Simulation summary

1. CsUS2 (space group P63/mmc): r²SCAN+rVV10 calculated whole band gap of the insulating spin 3.12 eV